| compound | space group | case | functional | remark | result |
|---|---|---|---|---|---|
| La2AgSi | P21/m | neutral Si interstitial, 32-atom cell, from the pure elements | r²SCAN | - | formation energy -0.19 eV |
| A15 PtNb3 | - | Lu replacing Pt, 1 in every 8 substituted | AM05 | - | density of states N(E) averaged over approximately EF ± 0.4 eV 1.050 states/eV per atom |
| V6AuSi | Pm-3 | neutral Si vacancy, 32-atom cell, from the pure elements | SevenNet-l3i5 (machine-learned potential) | - | formation energy 3.97 eV |
| γ′-Co3Ta | - | Nb replacing Co, 1 in every 24 substituted | MS-B86bl | doubtful: a missing or small moment may come from starting with too little spin, or none | density of states N(E) averaged over approximately EF ± 0.4 eV 0.763 states/eV per atom |